Computed values

formula & symmetry & system & functional & remark & result \\
\hline
gas-phase dissociation WCp2H → WCp2 + H & - & - & r2SCAN-D4//ωB97X-D3(BJ) & not checked against measurements & bond dissociation energy at 0 K 3.03 eV \\
SiGe (space group F-43m) doped with 8.7×10²⁰ cm⁻³ B occupying 3.7% of the Ge sublattice & - & ordered alloy, periodic array of neutral dopants, at the undoped r2SCAN lattice, no spin-orbit coupling & LAK on r2SCAN geometries & not checked against measurements & Fermi level below the valence band edge (undoped host with as many holes in jellium) 0.320 eV \\
gas-phase reaction BF3 → BF2 + F & - & - & a collision-limit estimate on ωB97M(2)//PBE0-D3(BJ) with Lindemann falloff & not checked against measurements & log10 of an upper bound on the rate constant in s⁻¹ (300 °C, in 100 Pa of N2) -50.4 \\
N dangling bond bonded to three Ga, close to the interface of SiO2 on polar GaN faces & - & 0.9 Å into the GaN from interface 2, the N face, (000-1), of GaN against SiO2, total charge 0, reaction: N• + H2 → N-H + H & RPBE & one path at one site in one model; a higher saddle may be missing; not checked against measurements & forward barrier 1.36 eV; reverse barrier 1.57 eV \\
α-cristobalite SiO2(101) with 4.9 single silanols per nm² & - & etch step (*O)3Si(OH) + HCl(g) + H2O(g) → (*O)3SiCl + H2O(g) + H2O(g) (HCl replacing OH, with H2O as the proton's relay), 1.63 nm² cell & HSE06-D3(BJ)//r2SCAN+rVV10 & r2SCAN+rVV10 missed its lab check on barriers; a higher saddle may lie on the way; the saddle covers only a later part of the step; the saddle covers only part of the step & reverse barrier (from the adsorbed products) 0.37 eV \\
AuTi3H3 & Pm-3n, cubic & r2SCAN structure & PBEsol + Boltzmann transport with a constant mean free path & the same calculation in r2SCAN missed its lab check & apparent carrier density from the size of the mean Hall coefficient at 295 K 2.06 ×10²² cm⁻³; Hall mobility at 295 K per nm of mean free path 2.03 cm²/(V s) \\
amorphous In-Ga-Zn oxide (In:Ga:Zn = 2:1:2) & - & O atom (neighbours In at 2.13 Å (which has 5 O), In at 2.20 Å (6 O), In at 2.22 Å (5 O), In at 2.52 Å (6 O); 2.34 Å from the defect) at an O vacancy (charge +2; the missing O was bonded to 3 In and 1 Zn; nearest metals In at 2.1 Å, Zn at 2.1 Å, In at 2.3 Å, In at 2.7 Å and In at 3.3 Å), 1 eV broadening, energy scale calibrated to ZnO's measured peak & LAK with a full core hole on r2SCAN geometries & not checked against measurements; a learned potential made the glass & peak cross-section of the O K-edge absorption (1st of 4 peaks) 0.94 Mb; peak cross-section of the O K-edge absorption (2nd of 4 peaks) 0.61 Mb; peak cross-section of the O K-edge absorption (3rd of 4 peaks) 0.80 Mb; peak cross-section of the O K-edge absorption (4th of 4 peaks) 0.37 Mb \\
melt-quenched amorphous InGaZnO4 (quench rate 270 K/ps) & - & O atom (bonded to 2 In and 1 Ga; 3.71 Å from the defect) at an O vacancy (charge 0; the missing O was bonded to 2 In and 2 Zn; nearest metals Zn at 1.7 Å, In at 1.9 Å, In at 2.1 Å, Zn at 2.6 Å and Zn at 3.2 Å) & LAK on r2SCAN geometries & such values missed their lab check; a learned potential made the glass & quadrupole coupling C_Q of ¹⁷O 5.01 MHz \\
monoclinic ZrO2 & P2_1/c, monoclinic & H_i defect, charge 0, spin 1/2, about C1 symmetry, nucleus: O with 4 Zr at 2.15 to 2.29 Å, 2.15 Å from the atom with the most spin & PBEsol on HSE06 geometries & this charge is never the stable one & isotropic ¹⁷O hyperfine coupling a 1.66 MHz; axial ¹⁷O hyperfine coupling b (A∥ = a + 2b) -5.50 MHz; net spin on the atom (in its Voronoi cell) 0.065 electrons \\
elementary step CHCHCHCHCH* + O* → CHCHCCHCH* + OH* on Mo(110) & - & - & rev-vdW-DF2 & not checked against measurements & reaction energy (each species adsorbed separately) 0.68 eV \\
Si & - & Re_Si defect, charge 0, spin 1/2, about D2d symmetry, nucleus: Re with 4 Si at 2.37 Å, part of the defect and with the most spin & DD-PBE0 on HSE06 geometries & transition-metal guests' couplings missed their lab check; a mean over unlike nuclei or directions; the orbital term is left out, and may be large & isotropic ¹⁸⁷Re hyperfine coupling a -46.5 MHz; axial ¹⁸⁷Re hyperfine coupling b (A∥ = a + 2b) -49.2 MHz \\
cubic TiSrO3 & Pm-3m, cubic & P_O defect & r2SCAN with HSE06 band edges & the host's gap is unsure; this method missed its lab check & transition level above valence band (+3/-1) 2.65 eV; transition level below conduction band (+3/-1) 0.68 eV \\
elementary step AlHCl2* + * → AlHCl* + Cl* on θ-CuAl2(001) with Al termination & - & - & r2SCAN+rVV10//rev-vdW-DF2 & this method puts whole depositions too far uphill & reaction energy (each species adsorbed separately) 0.19 eV \\
elementary step CH2CCH2* + O* → CH2CCH* + OH* on Ru(0001) & - & - & RPBE//rev-vdW-DF2 & - & activation barrier from the separately adsorbed reactants 1.44 eV \\
a-Si3N4 with 4.3 NH2/nm² and 4.3 NH/nm² & - & (cyclopentadienyl)tris(dimethylamido)hafnium adsorbed on a full inhibitor layer of butylamine (bound by BuNH2 → C4H11N*; 1.7 per nm²), less one molecule per cell,, 1.16 nm² cell & r2SCAN+rVV10 & one patch of a glass that a learned potential made; the slab has a lower form & shortest distance from the molecule's C to the surface's H 2.21 Å; height of the precursor's Hf above the undisturbed layer's top heavy atom 0.2 Å; net Bader charge of the adsorbed molecule 0.01 e \\
Hf in place of one Ni atom 0.7 Å below the Si-terminated NiSi2(111) surface & - & - & r2SCAN+rVV10 on rescaled rev-vdW-DF2 geometries & the same calculation in rev-vdW-DF2 missed its lab check on pure metals & substitution energy (Hf taken from solid Hf, Ni returned to ferromagnetic solid Ni) 1.49 eV \\
Cu(cyclo[CCHCHCHCH])(P(CH3)3) adsorbed on Cu(111) & - & - & optB88-vdW//rev-vdW-DF2 & the same calculation in rev-vdW-DF2 missed its lab check & formation energy (against Cu(s), CH4(g), PH3(g) and H2(g)) 6.16 eV \\
one Ir atom on free-standing pristine monolayer 1T-ZrS2 & - & - & rev-vdW-DF2 on r2SCAN+rVV10 geometries & the same calculation in r2SCAN+rVV10 missed its lab check & binding energy (at its deepest site, against the free atom, positive if bound) 5.63 eV \\
the reaction SiHI3* → SiHI2* + I* on Si-terminated MnP-type RhSi(011) (axes b < a < c) & - & - & r2SCAN+rVV10//rev-vdW-DF2 & the same calculation in rev-vdW-DF2 missed its lab check; no saddle was found on the path; the top lies below the separated reactants or products & energy of the proposed path's top above the adsorbed reactant -0.04 eV; energy of the proposed path's top relative to the gas-phase reactant -0.97 eV \\
aqueous cleavage of the Si-O bond of SiF3-OB(OH)3⁻ (a cluster model of borosilicate glass) by HF with H3O⁺ & - & 3 further explicit waters, etchant at 1 mol/L, its parts already together, associative path & ωB97M-V/SMD//B3LYP-D4 & this method missed its lab check & gas-phase electronic part of the Gibbs energy barrier at 25 °C 30.0 kJ/mol; continuum solvation part of the Gibbs energy barrier at 25 °C -6.6 kJ/mol; zero-point part of the Gibbs energy barrier at 25 °C 0.8 kJ/mol; thermal enthalpy part of the Gibbs energy barrier at 25 °C -0.5 kJ/mol; entropic (-TΔS) part of the Gibbs energy barrier at 25 °C 1.9 kJ/mol \\
aqueous [Fe(H3SiO4)2(H2O)4]⁺ & - & octahedral, sextet, ligand bound by 2 O, protonated at O ×6; ligand, in any protonation state: silicate & ωB97M-V/SMD//B3LYP-D4 with no outer waters & - & lowest Wiberg bond order from Fe to the ligand's O 0.49; highest Wiberg bond order from Fe to the ligand's O 0.50; lowest Wiberg bond order from Fe to water 0.17; highest Wiberg bond order from Fe to water 0.20 \\
the gas-phase dissociative electron attachment e⁻ + IrCl2(OH) → IrCl(OH)⁻ + Cl & - & - & ωB97M-V//ωB97X-D3(BJ) & not checked against measurements; a ground state's spin is unsure & thermochemical threshold energy at 0 K 0.16 eV \\
PbTaSe2 & P-6m2 & r2SCAN structure & HSE06 hybrid DFT & the lattice has imaginary phonons at 295 K in one or more functionals & mean Fermi velocity 8.57 ×10⁵ m/s \\
gas-phase reaction W(tBu)Cl5 → WCl5 + tBu & - & - & a collision-limit estimate on PBE0-D3(BJ) & not checked against measurements; spin-orbit coupling is treated only roughly; at the collision or kT/h limit & log10 of an upper bound on the high-pressure rate constant in s⁻¹ (200 °C) 13.0 \\